First-principles data

Task: estimate the r2SCAN with HSE06 band edges result for a Cr interstitial defect (Cr_i) in alpha-N4Si3 (remark: further charges may be stable).
Answer: charge-state transition level (2+/3+) referenced to the VBM 0.07 eV, charge-state transition level (2+/3+) under the CBM 6.06 eV, charge-state transition level (+/2+) referenced to the VBM 2.06 eV, charge-state transition level (+/2+) under the CBM 4.08 eV, charge-state transition level (2−/+) referenced to the VBM 5.36 eV and charge-state transition level (2−/+) under the CBM 0.78 eV

Task: estimate the r²SCAN result for a pair made of a missing O atom and N replacing O (v_O–N_O) in monoclinic O2Zr.
Answer: binding energy of the complex (isolated defects minus complex) for N_O^2+ + v_O^2+ ⇌ (N_O-v_O)^4+ -0.29 eV, binding energy of the complex (isolated defects minus complex) for N_O^- + v_O^2+ ⇌ (N_O-v_O)^+ 0.81 eV, binding energy of the complex (isolated defects minus complex) for N_O^- + v_O^+ ⇌ (N_O-v_O)^0 0.47 eV and binding energy of the complex (isolated defects minus complex) for N_O^- + v_O^0 ⇌ (N_O-v_O)^- 0.14 eV